DFT (PBEsol) predicts that PTaO₄ [Cm] (remark: without LO-TO splitting) has a maximum zone-center phonon frequency (no LO-TO splitting) of 881 cm^-1.